Computed values

fluorite-type CoSi2 (space group Fm-3m), neutral Si vacancy, 48-atom cell, Co-rich | DFT-PBE (remark: doubtful) | formation energy 1.58 eV
CuLi5O2S (space group P4/mmm), neutral v_S center, 36-atom supercell, referenced to the pure elements | PET-OMat-S+D3(BJ) (machine-learned potential) | formation energy 5.51 eV
rhombohedral antimony (space group R-3m), neutral C_i center, 32-atom supercell, referenced to the pure elements | PET-OMat-S (machine-learned potential) | formation energy 3.81 eV
Nb2Ta3TiC3 (space group Cm), neutral v_C center (next to 1 Nb and 5 Ta), 27-atom supercell, referenced to the pure elements | DFT (LDA) (remark: doubtful: it includes the strain energy of another functional's geometry) | formation energy 3.20 eV
Ge3Si (space group P3m1), neutral Si_Ge center (site 6 of 6), 32-atom supercell, Si-rich conditions | DFT-PBE (remark: doubtful: it includes the strain energy of another functional's geometry) | formation energy 0.03 eV
fcc magnesium, neutral O_i center, 27-atom supercell, referenced to the pure elements | DFT-PBEsol | formation energy -4.10 eV
MoW3N4 (space group Cm), neutral v_W center (site 2 of 3), 24-atom supercell, referenced to the pure elements | DFT-PBE | formation energy -2.27 eV
HInO2 (space group Pmn21), neutral F_i center, 32-atom supercell, referenced to the pure elements | r2SCAN+D3(BJ)-ATM | formation energy 1.05 eV
SnGeSi (space group P3m1), neutral Ge_Si center (next to 3 Ge and 1 Sn), 24-atom supercell, referenced to the pure elements | optB88-vdW (remark: doubtful: it includes the strain energy of another functional's geometry) | formation energy -0.22 eV
Si3GeO8 (space group P1), neutral v_O center (site 2 of 8), 24-atom supercell, referenced to the pure elements | DFT-PBEsol | formation energy 4.20 eV
Hf3ZrS5Se3 (space group Pm), neutral S vacancy (site 4 of 5), 36-atom cell, from the pure elements | PBE+D3(BJ) | formation energy 3.65 eV
Sn4As3P (space group Pm-3m), neutral v_As center, 32-atom supercell, referenced to the pure elements | vdW-DF-cx (remark: doubtful: it includes the strain energy of another functional's geometry) | formation energy 1.22 eV
Ge3Si2C (space group Cm), neutral v_Si center (next to 2 C), 36-atom supercell, referenced to the pure elements | PET-MAD-S 1.6 (machine-learned potential) | formation energy 1.87 eV
Li2BaTa2O7 (space group I4/mmm), neutral Ta interstitial, 24-atom cell, from the pure elements | PET-OMat-S (machine-learned potential) | formation energy 3.03 eV
WNbSe3Te (space group P3m1), neutral v_Se center (site 2 of 3), 24-atom supercell, referenced to the pure elements | PET-OMat-S (machine-learned potential) (remark: doubtful: it includes the strain energy of another functional's geometry) | formation energy 2.51 eV
cubic indium arsenide (space group F-43m), neutral As_i center, 32-atom supercell, As-rich conditions | DFT-PBE | formation energy 2.51 eV